First-principles data

Compound	Space group	System	Theory	Resistivity's change with a tenth of the assumed scattering rate [%]
tetragonal Al$_{6}$Fe$_{5}$	I4/mmm, tetragonal	double counting: fixed, bands: r2scan, kelvin: 600	r²SCAN+DMFT at 600 K with a fixed double counting	56